Calculated properties

At the LDA on r2SCAN+rVV10 geometries level, the Mo(110)/w-Al<sub>0.67</sub>Sc<sub>0.33</sub>N(0001)/Mo(110) capacitor in short circuit (8 cation planes thick, ordered alloy with zigzag chains of the rarer cation, bcc Mo strained to fit the film, abrupt single-domain model, with 1/3 N removed and 1/3 O added for each outermost cation at its top interface, polarized toward the top interface) (remark: not checked against measurements; includes any change in the interface's reconstruction) shows a change in total energy upon N replacement at the stoichiometric interface, relative to N<sub>2</sub> and O<sub>2</sub> at 0 K, uncorrected of -3.03 eV per N replaced.